DFT results

LiScIrSb (F-43m) | BLYP | hole conductivity effective mass (directional harmonic mean) 0.313 m_0
InGeTe3 (P-31m), nanosheet, 4-layer slab | r²SCAN (remark: doubtful) | hole conductivity effective mass (directional harmonic mean) 0.258 m_0
CaZn3Ta4N4O8 (P-42m) | r²SCAN | hole conductivity effective mass (directional harmonic mean) 0.407 m_0
TlMnSbI6 (P312) | r2SCAN+rVV10 | hole conductivity effective mass (directional harmonic mean) 0.909 m_0 | largest on-site spin moment 4.639 μB